Calculated properties

At the r2SCAN level, alpha-cristobalite GeO2 (P41212) (+2.4% biaxial strain in the (100) plane) shows a hole effective mass mh* harmonically averaged over directions of 2.875 m_0, an elastic strain energy of 1.448 meV/atom and a mean in-plane normal stress in the tension-positive convention of 1.080 GPa.
According to PBEsol, tetragonal zircon BiVO4 (I41/amd) (+1.6% biaxial strain in the (100) plane) has a hole effective mass mh* harmonically averaged over directions of 0.824 m_0, an elastic strain energy of 5.733 meV/atom and a mean in-plane normal stress in the tension-positive convention of 4.142 GPa.
At the r2SCAN level, Cs₂GeTe₂ (Ibam) (remark: doubtful) shows a hole effective mass mh* harmonically averaged over directions of 0.757 m_0.
According to r²SCAN+D3(BJ), C4H5Br3O3 (P-1) (at 6 GPa) (remark: doubtful) has a hole effective mass mh* harmonically averaged over directions of 2.121 m_0.
According to mBEEF, CsKLaBiSe4 (P2/m) has a hole effective mass mh* harmonically averaged over directions of 0.840 m_0.
According to PBEsol, potassium palladium mercury chloride (K₂PdHg₂Cl₈) (C2/m) has a hole effective mass mh* harmonically averaged over directions of 2.583 m_0.
At the r2SCAN level, barium copper oxide (BaCu₂O₂) (I4₁/amd) (+1% uniaxial deformation along [100]) shows a hole effective mass mh* harmonically averaged over directions of 0.957 m_0, an elastic strain energy of 0.294 meV/atom and a uniaxial stress (tension positive) of 0.740 GPa.
At the vdW-DF-C09 level, Ca2SiTe4 (P21/m) shows a hole effective mass mh* harmonically averaged over directions of 0.403 m_0.
According to r²SCAN+rVV10, CsRbMgI4 (Cmcm) has a hole effective mass mh* harmonically averaged over directions of 1.172 m_0.
At the r2SCAN level, magnesium hafnium oxide (MgHfO₃) (P4mm) (remark: doubtful) shows a hole effective mass mh* harmonically averaged over directions of 1.737 m_0.
According to r²SCAN+D3(BJ), C₉H₇N₅ (P1̄) (external pressure of 4.5 GPa) (remark: doubtful) has a hole effective mass mh* harmonically averaged over directions of 2.675 m_0.
At the r²SCAN+D3(BJ)-ATM level, C5H11NO2 (P21/c) (at 2 GPa) (remark: doubtful) shows a hole effective mass mh* harmonically averaged over directions of 3.707 m_0.